Within r²SCAN, monoclinic Nb2Ta2C3 (space group C2/m) is found to have a K0 of 267 GPa.
Within r²SCAN, triclinic Cu2BiKS3 (space group P-1) is found to have a K0 of 34 GPa.
Within r²SCAN, monoclinic TaSnO3 (space group C2) is found to have a K0 of 72 GPa.
Within r²SCAN, VCoAs (space group Pnma) is found to have a K0 of 171 GPa.